{"formula": "C54 TiSi2", "sg": "Fddd", "case": "neutral Ti vacancy, under +2.4% of biaxial strain in the (001) plane, 36-atom cell", "xc": "DFT (r2SCAN)", "average DOS within approximately ±0.4 eV of the Fermi level [states/eV per atom]": 0.398}
{"formula": "delta-MoN", "sg": "P63mc", "xc": "DFT-LDA", "average DOS within approximately ±0.4 eV of the Fermi level [states/eV per atom]": 0.400}
{"formula": "CoNi2Si6", "sg": "Immm", "case": "Al on the Si site (Al_{Si}) (next to 2 Co and 2 Ni), 1 in 24", "xc": "DFT (r2SCAN)", "average DOS within approximately ±0.4 eV of the Fermi level [states/eV per atom]": 0.150}
{"formula": "Al5AuW2", "sg": "P4/mmm", "xc": "DFT (PBE)", "average DOS within approximately ±0.4 eV of the Fermi level [states/eV per atom]": 0.290}
{"formula": "GaHf2", "sg": "I4/mcm", "xc": "AM05", "average DOS within approximately ±0.4 eV of the Fermi level [states/eV per atom]": 0.925}
{"formula": "MgHfRe2Fe2", "sg": "Pm", "xc": "DFT (PBEsol)", "average DOS within approximately ±0.4 eV of the Fermi level [states/eV per atom]": 0.911, "spin polarization ratio near the Fermi energy [%]": -4.86, "largest single-site spin moment (m_max) [μ_B]": 1.147}
{"formula": "AgAl2NiRu", "sg": "I4mm", "case": "Cd on the Ag site (Cd_{Ag}), 1 in 5", "xc": "DFT (PBE)", "average DOS within approximately ±0.4 eV of the Fermi level [states/eV per atom]": 0.388}
{"formula": "SiC", "sg": "Cm", "xc": "DFT (r2SCAN)", "remark": "doubtful", "average DOS within approximately ±0.4 eV of the Fermi level [states/eV per atom]": 0.117}
{"formula": "CGe3", "sg": "P6_3mc", "case": "neutral interstitial C (C_{i}), 32-atom cell", "xc": "DFT (r2SCAN)", "average DOS within approximately ±0.4 eV of the Fermi level [states/eV per atom]": 0.207}
{"formula": "MoNbS2Se2", "sg": "P-6m2", "case": "Bi on the Mo site (Bi_{Mo}), 1 in 4", "xc": "DFT-LDA", "remark": "doubtful", "average DOS within approximately ±0.4 eV of the Fermi level [states/eV per atom]": 0.609}
{"formula": "Ag6InSn", "sg": "P4/mmm", "case": "Pb on the In site (Pb_{In}), 1 in 4", "xc": "DFT (PBEsol)", "remark": "doubtful: the k-mesh, or the interpolation on it, may be too coarse", "average DOS within approximately ±0.4 eV of the Fermi level [states/eV per atom]": 0.262}
{"formula": "Ta2W3CN4", "sg": "P-6m2", "case": "P substituting for C, 1 in 4", "xc": "DFT (PBE)", "average DOS within approximately ±0.4 eV of the Fermi level [states/eV per atom]": 0.363}
{"formula": "Al2Co3Fe", "sg": "P-3m1", "xc": "DFT (PBEsol)", "average DOS within approximately ±0.4 eV of the Fermi level [states/eV per atom]": 0.453, "spin polarization ratio near the Fermi energy [%]": 14.06, "largest single-site spin moment (m_max) [μ_B]": 2.659, "ΔE_mix vs. Pm-3m CoFe and Pm-3m CoAl [meV per atom]": -4.628}
{"formula": "CGe3PbSi2Sn", "sg": "Pm", "xc": "LAK", "average DOS within approximately ±0.4 eV of the Fermi level [states/eV per atom]": 0.098}
{"formula": "CGe3Si4", "sg": "P-43m", "xc": "DFT (PBEsol)", "average DOS within approximately ±0.4 eV of the Fermi level [states/eV per atom]": 0.112, "ΔE_mix vs. F-43m SiC and F-43m SiGe [meV per atom]": 259.4}
{"formula": "hexagonal argentous oxide", "case": "neutral O monovacancy (V_{O}), 27-atom cell", "xc": "DFT (r2SCAN)", "average DOS within approximately ±0.4 eV of the Fermi level [states/eV per atom]": 0.377}